DFT results

Crystal	System	Theory	Remark	Result
Si(100)-(2×1), with one H on each dimer atom	etch step (*Si)SiH3 → *SiH + SiH2(g) (SiH2 leaving; once the site has reacted with 2 H2), 1.18 nm² cell	HSE06-D3(BJ)//r²SCAN+rVV10 with a CCSD(T) cluster correction	r2SCAN+rVV10 missed its lab check on barriers; a lower path may exist; the products lie above the transition state; the saddle covers only part of the step	ΔE‡ 1.82 eV; overall activation energy (maximum energy rise from any state to any later state, desorption included) 2.63 eV
amorphous Ta2O5 with 4.7 OH per nm²	reaction O-H* + MoO2Cl2 → O-MoOCl2(OH)* at a full inhibitor layer of butylphosphonic acid (bound by BuPO3H2 + OH* → PC4H10O3* + H2O; 4.7 per nm²), less one molecule per cell,, 1.27 nm² cell	rev-vdW-DF2//r²SCAN+rVV10	not checked against measurements; a surface atom is drawn up, over an unknown barrier; one patch of a glass that a learned potential made; the reference layer relaxed to a lower form; the slab has a lower form	reaction energy from the separated reactants to the adsorbed products 0.09 eV